{"compound": "pristine Mo(110) slab", "system": "band of the bend of CH bonded to two C and two Mo (mixed with the bend of CH bonded to two C and Mo; C-C stretch of CH bonded to two C and Mo; the 4th highest in wavenumber of 7 such; 2 modes per cell) at the reacting site before the step C5H5* → C5H4* + H* (earlier: Cp is adsorbed alone), 1.1 nm² per periodic cell", "method": "r2SCAN+rVV10", "remark": "not checked against measurements", "infrared band strength per cell for out-of-plane polarisation [km/mol]": 1.1}
{"compound": "(110) face of zinc-blende ZnS covered with one H2S per outermost zinc atom, with one in three molecules dissociated into SH and H", "system": "band of the scissor of SH2 bonded to Zn (3 modes per cell) at the reacting site before the step S-H* + SiMe3(NMe2) → S-SiMe3* + HNMe2, 1.2 nm² per periodic cell", "method": "rev-vdW-DF2", "remark": "not checked against measurements", "infrared band strength per cell for out-of-plane polarisation [km/mol]": 3.1}
{"compound": "(-111) facet of monoclinic HfO2 hydroxylated to 2.3 terminal and 2.3 bridging OH sites per nm²", "system": "band of the C-C stretch of CH3 bonded to C (mixed with the rock of CH3 bonded to C; skeletal bend at S bonded to C and two Hf; the higher in wavenumber of 2 such; one mode per cell) at the reacting site after the step OH* + EtSH → SEt* + H2O, 1.3 nm² per periodic cell", "method": "DFT (PBEsol)", "remark": "not checked against measurements; the product may have lower forms", "infrared band strength per cell for out-of-plane polarisation [km/mol]": 0.3}
{"compound": "(101) surface of α-cristobalite SiO2 with 4.9 Q³ silanols/nm²", "system": "band of the torsion of OH bonded to Hf (one mode per cell) at the reacting site before the step Hf-O-H* + Hf(NMe2)4 → Hf-O-Hf(NMe2)3* + HNMe2 (earlier: HfCl4 binds at O-H and loses Cl as HCl, then H2O replaces the grafted group's Cl with OH, releasing HCl (three times)), 1.6 nm² per periodic cell", "method": "DFT (PBEsol)", "remark": "not checked against measurements; less sure, as it couples to atoms that were held", "infrared band strength per cell for out-of-plane polarisation [km/mol]": 12}
{"compound": "NH2/H-terminated Si(100)-(2×1) (one of each per dimer, all NH2 on the same side of the dimer row)", "system": "band of the wag of NH2 bonded to Si (the lower in wavenumber of 2 such; one mode per cell) at the reacting site after the step N-H* + SiMe3(NMe2) → N-SiMe3* + HNMe2, 1.2 nm² per periodic cell", "method": "r2SCAN+rVV10", "remark": "not checked against measurements; the product may have lower forms", "infrared band strength per cell for out-of-plane polarisation [km/mol]": 13}
{"compound": "Ru(0001), with a quarter layer of O in hcp hollows (2×2)", "system": "band of the bend of CH bonded to two C and Ru (the 5th highest in wavenumber of 5 such; one mode per cell) at the reacting site after the step RuCp2 → C10H9Ru* + H* (RuCp2 dissociates at a C-H bond of a ring), 1.0 nm² cell", "method": "r2SCAN+rVV10", "remark": "not checked against measurements; the product may have lower forms", "infrared band strength per cell for out-of-plane polarisation [km/mol]": 2.3}
{"compound": "β-Si3N4(0001) with NH2 and NH coverages of 6.0 and 6.0 nm⁻²", "system": "band of the N-H stretch of weakly hydrogen-bonded NH bonded to two Si (one mode per cell) at the reacting site before the step N-HfCl3* + N2H4 → N-HfCl2(NHNH2)* + HCl (earlier: HfCl4 binds at N-H and loses Cl as HCl), 1.5 nm² per periodic cell", "method": "r2SCAN+rVV10", "remark": "not checked against measurements", "infrared band strength per cell for out-of-plane polarisation [km/mol]": 12}
{"compound": "4H-SiC(0001) surface with each topmost Si atom terminated by one H", "system": "band of the symmetric N-C stretch of CH3 bonded to N (mixed with the rock of CH3 bonded to N; 3 modes per cell) at the reacting site after the step Si-H* + Hf(NMe2)4 → Si-Hf(NMe2)3* + HNMe2, 1.0 nm² per periodic cell", "method": "r2SCAN+rVV10", "remark": "not checked against measurements; the product may have lower forms", "infrared band strength per cell for out-of-plane polarisation [km/mol]": 14}
{"compound": "(10-10) face of GaN whose topmost Ga atoms each carry one NH2 and whose topmost N atoms each carry one H", "system": "band of the N-H stretch of hydrogen-bonded NH2 bonded to Ga (one mode per cell) at the reacting site after the step N-H* + HfCl4 → N-HfCl3* + HCl, 1.0 nm² per periodic cell", "method": "DFT (PBEsol)", "remark": "not checked against measurements; the product may have lower forms; rough, from few k-points", "per-cell infrared absorption intensity summed over x and y in the surface plane [km/mol]": 1100}
{"compound": "clean amorphous InGaZnO4 surface", "system": "band of the umbrella of CH3 bonded to two Zn (mixed with the umbrella of CH3 bonded to Ga; one mode per cell) at the reacting site after the step AlMe2* → AlMe* + Me* (earlier: AlMe3 monomer dissociates at its bond to Me), 1.2 nm² per periodic cell", "method": "DFT (PBEsol)", "remark": "not checked against measurements; one small patch, and a learned potential made the glass; the product may have lower forms", "infrared band strength per cell for out-of-plane polarisation [km/mol]": 5.9}
{"compound": "Si0.5Ge0.5(100)-(2×1), with one H on each dimer atom", "system": "band of the bend of GeH bonded to Ge and two Si (2 modes per cell) at the reacting site after the step Si-H* + Hf(NMe2)4 → Si-Hf(NMe2)3* + HNMe2, 1.2 nm² cell", "method": "DFT (PBEsol)", "remark": "not checked against measurements; one random arrangement of the alloy; the product may have lower forms", "infrared band strength per cell for out-of-plane polarisation [km/mol]": 0.7}
{"compound": "hydroxylated α-Al2O3(0001), with 15.3 bridging OH per nm²", "system": "band of the O-H stretch of hydrogen-bonded OH bonded to two Al (the higher in wavenumber of 2 such; one mode per cell) at the reacting site before the step O-SiMe3* + ZnEt2 → O-ZnEt* + SiMe3Et (earlier: SiMe3(NMe2) binds at O-H and loses NMe2 as HNMe2), 1.4 nm² cell", "method": "DFT (PBEsol)", "remark": "not checked against measurements", "infrared band strength per cell for out-of-plane polarisation [km/mol]": 130}
{"compound": "(10-10) face of AlN whose topmost Al atoms each carry one NH2 and whose topmost N atoms each carry one H", "system": "band of the umbrella of CH3 bonded to N (mixed with the antisymmetric deformation of CH3 bonded to N; 6 modes per cell) at the reacting site after the step N-H* + Hf(NMe2)4 → N-Hf(NMe2)3* + HNMe2, 0.9 nm² per periodic cell", "method": "r2SCAN+rVV10", "remark": "not checked against measurements; noisy force constants; the product may have lower forms", "infrared band strength per cell for out-of-plane polarisation [km/mol]": 1.1}
{"compound": "hydroxylated monoclinic ZrO2(001), with 7.5 bridging OH per nm²", "system": "band of the antisymmetric Zr-O stretch of OH bonded to two Zr (2 modes per cell) at the reacting site after the step O-H* + MoO2Cl2 → O-MoO2Cl* + HCl, 1.1 nm² cell", "method": "r2SCAN+rVV10", "remark": "not checked against measurements; the product may have lower forms; less sure, as it couples to atoms that were held", "infrared band strength per cell for out-of-plane polarisation [km/mol]": 12}
{"compound": "pristine Ir(111) slab", "system": "band of the symmetric C-H stretch of CH3 bonded to Si (3 modes per cell) at the reacting site after the step SiHMe3 → SiMe3* + H*, 1.0 nm² per periodic cell", "method": "r2SCAN+rVV10", "remark": "not checked against measurements; the product may have lower forms", "infrared band strength per cell for out-of-plane polarisation [km/mol]": 0.7}